Calculated properties

amorphous Ga-Zn-O with Ga:Zn = 1:2, Zn atom (bonded to 5 O; 3.12 Å from the defect) at interstitial H (charge -1; as a hydroxyl; nearest metals Zn at 2.4 Å, Zn at 2.4 Å, Ga at 2.5 Å, Zn at 2.9 Å and Zn at 3.1 Å) by HSE06 on r²SCAN geometries (remark: such values missed their lab check; a learned potential made the glass; metals trap two of the electrons, and in HSE06 such forms are almost never as stable as charge +1; includes a lasting rearrangement of the glass) => electric quadrupole interaction constant C_Q(⁶⁷Zn) 15.6 MHz
Rh2Si in Pnma, interstitial C next to a vacancy of Rh, vacancy on the 4c Rh site whose nearest neighbor is Si at 2.47 Å by r²SCAN (remark: not checked against measurements) => relative formation energy of C (most stable site = 0) under extreme Rh-rich conditions, at which a native defect forms at no energy cost 2.99 eV, relative formation energy of C (most stable site = 0) under extreme Si-rich conditions, at which a native defect forms at no energy cost 0.00 eV, formation energy above that of the most favorable C site, for chemical potentials at the middle of their allowed range 0.89 eV
Nb$_4$N$_3$ in I4/mmm, vacancy-mediated migration of vanadium, on Nb's site, paired with a vacancy of Nb by optB86b-vdW on r²SCAN geometries (remark: not checked against measurements; activation energies built on it missed their lab check) => activation energy for migration within the (001) plane 3.10 eV, upper limit on the migration energy for diffusion in all three dimensions 4.04 eV, highest saddle-point energy for solute jumps, relative to the most stable solute–vacancy pair 3.01 eV
amorphous Ga-Zn-O with Ga:Zn = 5:1, O atom (bonded to 3 Ga at 1.82 to 2.01 Å), defect-free, quenched sample 7 by LAK on r²SCAN geometries (remark: such values missed their lab check; a learned potential made the glass) => ¹⁷O quadrupole coupling constant (C_Q) 4.82 MHz
hexagonal La2O3 in P-3m1, Zn on La's site, charge -2, spin 1/2, about Cs symmetry, nucleus: La with 7 O at 2.38 to 2.82 Å, 3.73 Å from the atom with the most spin, mean of 3 alike by r²SCAN on HSE06 geometries (remark: this charge is never the stable one; the isotropic part lacks core polarization) => ¹³⁹La Fermi contact hyperfine coupling 28.9 MHz, b(¹³⁹La) (A∥ = a$_{iso}$ + 2b) 5.07 MHz
ordered Sc$_{0.125}$Al$_{0.875}$N in Cm, Bi$_{\mathrm{Sc}}$, an ordered alloy by G0W0 from r²SCAN + r²SCAN relaxation energies (remark: spin-orbit coupling matters here, and is left out; a charge may not be stable; the host's gap may be too narrow; not converged with the cell's size; not checked against measurements) => trap level E$_t$ − E$_v$ (−/2−) 5.43 eV
1T-hafnium disulfide, Ba$_{\mathrm{Hf}}$ by r²SCAN+rVV10 with HSE06 band edges => trap level E$_t$ − E$_v$ (2+/0) 0.63 eV, trap depth E$_c$ − E$_t$ (2+/0) 1.23 eV
diamond-cubic germanium in Fd-3m, (S$_{\mathrm{Ge}}$ + Sn$_{\mathrm{Ge}}$) complex, in its lowest form at each charge by HSE => trap level E$_t$ − E$_v$ (+/0) 0.51 eV, linear pressure coefficient of ε(+1/0) − E$_{VBM}$ -19 meV/GPa, pressure derivative of the (+1/0) level depth below the conduction-band minimum 70 meV/GPa
(101) surface of α-cristobalite SiO$_2$ with OCH$_3$ at a coverage of 4.9 nm⁻², surface O atom (bonded to H and Si; donating an H bond to O; 1.2 Å below the adsorbate-free surface's top heavy atom) beside reacted H2O (split into CH4O (with CH3 from the slab, with no bond to the surface) and H (on O)), coverage 0.61 per nm² by r²SCAN ΔSCF on r²SCAN+rVV10 geometries (remark: its lab check passed, but had no case like this; other products may be lower) => O 1s core-level binding energy (CLBE, from the surface's pre-adsorption vacuum level, aligned to one measured peak) 536.62 eV, XPS chemical shift of O 1s from the substrate component -0.23 eV, initial-state O 1s chemical shift referenced to the substrate signal -0.59 eV, screening component of the substrate-referenced oxygen 1s binding-energy shift 0.36 eV
Al$_{0.75}$Sc$_{0.25}$N with dual cation substitution by Zn (2.08%) and Hf (2.08%) in the layered-hexagonal (h-BN-type) phase, layers held planar, stress-free, one quasi-random Al34Sc12HfZnN48 cell by HSE06 on r²SCAN+rVV10 geometries (remark: not checked against measurements) => VBM position with the wurtzite VBM as zero, anion-aligned 1.04 eV, E$_{CBM}$ − E$_{CBM}$(wurtzite), aligned at the anions -0.45 eV
one Ta adatom at the A step of Pd(111), the step with a square microfacet by r²SCAN+rVV10 (remark: this method missed its lab check on barriers; the adatom is metastable, as it's lower once it enters or rearranges the surface; the program warned about an electronic state; the slab's magnetism may be an artefact) => upper-terrace surface diffusion activation energy, hop mechanism 0.147 eV, E$_{hop}$ for descent over the step (from the upper edge) 1.832 eV, descent saddle-point energy for the exchange mechanism, relative to the upper-edge adsorption site 0.352 eV
Ga-substituted ZnTe (F-43m, 1.56% Ga occupancy on the Zn site, 2.8×10²⁰ cm⁻³), periodic array of neutral dopants, at the undoped r2SCAN+rVV10 lattice, no spin-orbit coupling by TASK on r²SCAN geometries (remark: not checked against measurements) => theoretical mean energy of the minority-spin Ga s level in the gap (above the valence band edge) 2.45 eV, theoretical bottom of the minority-spin Ga s level in the gap (above the valence band edge) 2.22 eV, theoretical top of the minority-spin Ga s level in the gap (above the valence band edge) 2.50 eV, filling of the minority-spin Ga s level in the gap 0.0 %, share on Ga of the minority-spin Ga s level in the gap 34 %
a Si vacancy near the interface of Si2N2O on Si(001), 2.3 Å into the Si from interface 1, at a site bonded to 4 Si by HSE (remark: one site in one model; a nearby site is lower; a lower state of another sort isn't counted; includes a wider rearrangement of the stack; not converged with the cell's size; this method missed its lab check) => defect level for the vertical transition from charge +2 to +1, measured from the silicon valence band edge 0.33 eV, reorganisation energy released in charge state +1 after vertical charge transition from +2 0.26 eV, defect level for the vertical transition from charge +1 to +2, measured from the silicon valence band edge -0.19 eV, reorganisation energy released in charge state +2 after vertical charge transition from +1 0.26 eV, ΔQ (+2/+1) 2.4 amu^½ Å
α-AlF3(11-20), ligand transfer F* + SiCl2(CH3)2 → Cl* + SiFCl(CH3)2, which hands Cl to a top Al atom (originally bonded to 5 F), 1.39 nm² cell by RPBE//r²SCAN+rVV10 (remark: not checked against measurements) => lowest bound-state energy found, referenced to the separated reactants -0.39 eV, reaction energy from the most stable bound state found to the separated products 0.36 eV
α-calcium fluoride, N$_{\mathrm{i}}$, in the lowest form on its migration path by HSE (remark: the supercell may bias an open shell's anisotropy; not checked against measurements) => lowest of the three principal elastic dipole components, charge +1, Fermi level pinned to the VBM (positive = lattice dilation) 4.1 eV, intermediate principal value of the force dipole tensor (elastic dipole, positive for dilation of the crystal) in the +1 charge state, E$_F$ at the valence band top 8.6 eV, P$_{max}$(q = +1, E$_F$ = E$_{VBM}$), largest eigenvalue of the elastic dipole tensor (positive = expansion) 8.6 eV
conversion of surface-bound HCOOH to surface-bound HCOO and one H adatom on Ru(10-15) with acac preadsorbed at an areal density of 1.8 nm⁻², 1.69 nm² cell, acac: acetylacetonate by RPBE//rev-vdW-DF2 (remark: the barrier may be far too high, as the path may not begin at the reactant's lowest pose; the clean surface's value is doubtful; the clean surface's cell may differ in width) => E$_{TS}$(covered) − E$_{TS}$(clean), both relative to the gas phase 0.08 eV
uncharged 180° domain wall in an SnS-type monolayer of Pb2STe (Pb and S above, Pb and Te below), started between two rows, two walls per 10 cells by r²SCAN+rVV10 (remark: not checked against measurements; the wall may be at a saddle, and functionals differ widely) => domain wall energy (negative if stripe domains are favored) 19.83 meV/Å, DW thickness via the steepest gradient between neighboring rows 4.6 angstrom, maximum polar displacement between domain walls normalized to the single-domain value 0.99
reaction of WOF$_4$ with Si$_2$Cl$_6$ to form WO(SiCl$_3$)F$_3$ and SiCl$_3$F in the gas phase by PBE0-D3(BJ)//ωB97X-D3(BJ) (remark: not checked against measurements) => enthalpy of the singlet transition state relative to the separated reactants at 298 K 161.6 kJ mol⁻¹
quartz-type germanium dioxide, Y$_{\mathrm{Ge}}$, charge +1, spin 1, about C1 symmetry, nucleus: O with 1 Ge at 1.70 Å and 1 Y at 2.01 Å, 3.03 Å from the atom with the most spin by r²SCAN on HSE06 geometries (remark: a lower, rearranged state exists; the ground state is unsure) => ¹⁷O quadrupolar coupling constant C$_Q$ -4.88 MHz, Voronoi atomic spin population ρ 0.044 electrons
amorphous In-Ga-Zn-O (In:Ga:Zn = 2:1:3), O atom (bonded to 1 In and 3 Zn at 1.94 to 2.13 Å), defect-free, quenched sample 6 by LAK on r²SCAN geometries (remark: such values missed their lab check; a learned potential made the glass) => ¹⁷O quadrupole coupling constant (C_Q) 1.45 MHz
gas-phase protolysis SiH(N(CH3)2)3 + HBr → SiBr(N(CH3)2)3 + H2 by r²SCAN-D4//ωB97X-D3(BJ) (remark: the same calculation in ωB97M-V missed its lab check on activation energies) => enthalpy of the singlet transition state relative to the separated reactants at 298 K 80.5 kJ mol⁻¹
molybdenum monocarbide in P-6m2, La$_{\mathrm{Mo}}$ by PBEsol on r²SCAN geometries (remark: not checked against measurements) => solution energy of La relative to bulk La and bulk Mo 6.02 eV
an intermediate of the gas-phase ligand exchange Cu(acac)2 + SiCl4 → Cu(acac)Cl + SiCl3OC(CH3)(CHC(CH3)(O)), doublet, with both the old and the new bonds; acac: acetylacetonate by ωB97X-D3(BJ) => d(Cu–O) for the bond broken by the reaction 2.02 angstrom, bond order (Mayer) of the Cu–O bond broken on going from reactants to products 0.49, d(Si–Cl) for the bond broken by the reaction 2.45 angstrom, bond order (Mayer) of the Si–Cl bond broken on going from reactants to products 0.59, d(Cu–Cl) for the bond formed by the reaction 2.27 angstrom, Cu-Cl Mayer bond order (bond formed by the reaction) 0.68
P63mc 4H-SiC with 2.78% Se occupancy of the C sublattice (1.3×10²¹ cm⁻³), periodic array of neutral dopants, site beside 4 Si (hexagonal), at the undoped r2SCAN lattice, site symmetry m, no spin-orbit coupling by r²SCAN (remark: not checked against measurements; another form is close in energy, and other methods may prefer it; the conduction band edge is ill-defined) => energy shift on doping of the lowest component of the split conduction band minimum -0.709 eV, unfolding weight of the lowest-energy CBM sublevel 33 %, shift of the second-lowest split CBM level upon doping -0.064 eV, spectral weight of the second-lowest CBM-derived level 47 %, energy shift due to doping of the third-lowest-lying level of the split conduction band bottom 0.458 eV, third-lowest split CB-edge level spectral weight 13 %
cation–anion co-doped tetragonal Hf$_{0.5}$Zr$_{0.5}$O$_2$ (P42/nmc) with Al on 6.25% of cation sites and Cl on 3.12% of anion sites, stress-free, one quasi-random Hf15Zr15Al2O62Cl2 cell by GGA-PBEsol (remark: not checked against measurements; the tetragonal cell is distorted, and is tetragonal only on average; the cell is held, and may deform if free) => orientationally averaged ε$_∞$ 5.25
bare β-Si$_3$N$_4$ (0001) surface, surface N atom (bonded to 2 Si, and to Ru of the adsorbate; 0.2 Å below the adsorbate-free surface's top heavy atom) beside intact adsorbed RuCp2, coverage 0.67 per nm² by r²SCAN+rVV10 (remark: the surface is metastable, as it has a lower form; partly dissociated, with a bond stretched by over 18%) => N-Si bond length (min) 1.64 angstrom, maximum bond distance r$_{max}$(N–Si) 1.75 angstrom, distance from surface N to the bonded Ru atom of the adsorbate 2.18 angstrom
zirconium nitride in Fm-3m, Ge$_{\mathrm{N}}$ by PBEsol on r²SCAN geometries (remark: not checked against measurements) => defect formation energy of dissolved Ge, chemical potentials set by bulk Ge and N$_2$ 6.05 eV
the reaction SiH4* → SiH3* + H* on Ru/Si-terminated CsCl-type RuSi(110) precovered with 13.4 O per nm², 0.97 nm² cell by r²SCAN+rVV10//rev-vdW-DF2 (remark: the same calculation in rev-vdW-DF2 missed its lab check on clean surfaces' barriers; the layer has a lower arrangement that the search missed; the surface itself rearranges; counts from the reactant's rearranged layer; the top may be too high, as its layer is in a higher form than the reactant's; may include a further rebuilding of the surface; DFT didn't follow the whole path; an earlier saddle may be higher) => transition-state energy relative to the gas-phase reactant 0.01 eV
boundary diffusion of F along the Σ13 (510)[001] symmetric tilt GB in body-centered cubic Mo by r²SCAN (remark: this method missed its lab check) => E$_{segr}$ vs the solute in its ground-state site in bulk Mo (<0 = bound) -2.95 eV
HfO2 in P42/nmc, Ca on Hf's site by HSE (remark: the host's gap may be too narrow) => trap level E$_t$ − E$_v$ (0/2−) 1.57 eV, trap depth E$_c$ − E$_t$ (0/2−) 4.77 eV
Al(CH$_3$)$_2$Cl* → Al(CH$_3$)Cl* + CH$_3$* step on a mixed Al/Ir-terminated IrAl(110) slab carrying 7.8 co-adsorbed CH$_3$ per nm² beforehand, 1.02 nm² cell by harmonic transition-state theory on optB88-vdW//rev-vdW-DF2 (remark: the same calculation in rev-vdW-DF2 missed its lab check on clean surfaces' barriers; the barrier may be too high, as the path starts above the reactants' lowest state; a structure isn't fully relaxed; may be too fast, as any rise to the separated fragments isn't counted) => log₁₀ of the forward rate constant k$_f$ (s⁻¹) at 200 °C -16.2, log₁₀ of the forward rate constant k$_f$ (s⁻¹) at 300 °C -11.4, log₁₀ of the forward rate constant k$_f$ (s⁻¹) at 400 °C -8.0, log10 of the reactive sticking coefficient at 300 °C, neglecting site blocking by the layer -23.1
α-alumina in R-3c, Ir$_{\mathrm{i}}$, charge +2, spin 1/2, about Ci symmetry, nucleus: Al with 6 O at 1.82 to 2.08 Å, 2.87 Å from the atom with the most spin, mean of 2 alike by HSE (remark: the isotropic part lacks core polarization) => aluminum-27 A-tensor principal value closest to zero -1.78 MHz, aluminum-27 A-tensor principal value ranked second by magnitude -3.37 MHz, largest-magnitude principal value of the ²⁷Al hyperfine tensor -3.62 MHz